1. In2Al2NP3 in Pmm2, no. 25, +1.5% uniaxial strain along [010]: HSE06 calculated direct band gap 0.889 eV, strain energy 1.877 meV per atom, uniaxial stress σ (positive in tension) 2.005 GPa
2. TaNbCTe2 in C2/m, no. 12: r2SCAN+D3(BJ) (remark: without LO-TO splitting) top zone-centre optical mode 583 cm^-1
3. MgCd2Zn2S5 in Imm2, no. 44: BLYP incompressibility 51 GPa
4. Ti2Sn3C5 in P3m1, no. 156: WC (remark: doubtful: it includes the strain energy of another functional's geometry) formation energy from the elements 0.38 eV/atom
5. orthorhombic tridymite (silicon dioxide) in C2221, no. 20, +2% biaxial strain in the (100) plane, other dimensions held: PBEsol strain energy 3.644 meV per atom, mean in-plane stress σ_∥ (positive = tensile) 1.889 GPa
6. SrMgCd2Zn2 in P-3m1, no. 164: r2SCAN formation energy from the elements -0.22 eV/atom
7. CdHg2Zn2Se5 in I-4m2, no. 119, -1% biaxial strain in the (001) plane: PET-OMat-S (machine-learned potential) V/N 27.4 A^3/atom
8. WMoTe4 in R3m, no. 160: HSE06 calculated direct band gap 1.302 eV
9. Ca3MgPAsI2 in Pm, no. 6: PBEsol V/N 28.3 A^3/atom
10. Cd3Te2Se in Cmc21: TM V/N 32.3 A^3/atom
11. InMnVCl6 in P312, no. 149: PBEsol (remark: without LO-TO splitting) top zone-centre optical mode 297 cm^-1
12. Sr2CuO4 in I4/mmm, no. 139, at 4 GPa: r2SCAN+D3(BJ) density of states within about 0.2 eV of the Fermi energy 0.248 states/eV per atom
13. ZrMoNiSi3 in Amm2: MACE-MPA-0 (machine-learned potential) lowest optical-branch frequency at the BZ center (negative for an imaginary mode) 116.8 cm^-1
14. La2CdO2 in I4/mmm, no. 139, on the lattice of La2ZnO2: HSE06 calculated band gap 0.00 eV
15. CdZn2HgSeTe3 in Cm, no. 8, +2% biaxial strain in the (001) plane, other dimensions held: sX-LDA calculated direct band gap 0.819 eV
16. CsHgInBr6 in P312: LDA electron effective mass m* 0.40 m_0
17. CsCdP in P63/mmc, no. 194: r2SCAN electron effective mass m* 0.08 m_0
18. HgIn2Te4 in P-42m, no. 111: mBEEF formation energy from the elements -0.38 eV/atom
19. B3PAsSb in P3m1, no. 156, -2.25% biaxial strain in the (0001) plane, other dimensions held: PBEsol calculated band gap 0.20 eV
20. Sc2ZrPdPt2 in C2/c, +1% biaxial strain in the (001) plane: PBEsol lowest optical-branch frequency at the BZ center (negative for an imaginary mode) -56.56 cm^-1
21. Ba2SrAs2 in P-3m1, no. 164, -0.75% biaxial strain in the (0001) plane: LDA calculated direct band gap 0.438 eV
22. K2ZnCdSTe2 in Cm, no. 8: LDA V/N 29.5 A^3/atom
23. β-strontium disilicide in I41/amd, no. 141: r2SCAN electrical resistivity at 300 K 31.8 micro-ohm cm
24. Al4B2As3Sb3 in P3m1: TM formation energy from the elements 0.24 eV/atom